Calculated properties

MgV2Se4 (space group C2/m), (010) surface, 5.1 Å film; PBEsol; mean distance to the closest neighbouring atom: 2.410 Å; distance between the top and bottom atomic planes of the slab: 4.295 Å; shortest interatomic distance: 2.304 Å
Nb2Mo3 (space group C2/m, monoclinic), (100) slab, 19.4 Å thick; r2SCAN; mean distance to the closest neighbouring atom: 2.673 Å; distance between the top and bottom atomic planes of the slab: 17.93 Å; shortest interatomic distance: 2.548 Å
Li2CN2 (space group I4/mmm, tetragonal), (100) slab, 7.3 Å thick; r2SCAN; mean distance to the closest neighbouring atom: 1.535 Å; distance between the top and bottom atomic planes of the slab: 5.381 Å; shortest interatomic distance: 1.231 Å
SnPt2O6 (space group C2/m, monoclinic), nanosheet, 2 layers thick; HSE06+D3; mean distance to the closest neighbouring atom: 2.020 Å; thickness between the outermost atoms: 6.370 Å; mean interlayer d-spacing: 4.421 Å
ScPtNiSn (space group F-43m), (110) surface, 6.8 Å film; r2SCAN; mean distance to the closest neighbouring atom: 2.663 Å; distance between the top and bottom atomic planes of the slab: 4.728 Å; shortest interatomic distance: 2.537 Å
Cu3Sn, (111) film, about 9 Å thick, with Al for the outermost Sn; PBEsol; mean distance to the closest neighbouring atom: 2.589 Å; thickness between the outermost atoms: 6.530 Å; distance from a substituted site to the nearest host atom in the film: 2.660 Å
RbFeMo2O8 (space group P-3), (10-10) surface, 4.9 Å film; PBEsol (remark: not the ground state); mean distance to the closest neighbouring atom: 1.840 Å; distance between the top and bottom atomic planes of the slab: 5.519 Å; shortest interatomic distance: 1.693 Å
CaScB4 (space group P6/mmm, hexagonal), (11-20) slab, 7.9 Å thick; r2SCAN; mean distance to the closest neighbouring atom: 1.992 Å; distance between the top and bottom atomic planes of the slab: 7.102 Å; shortest interatomic distance: 1.594 Å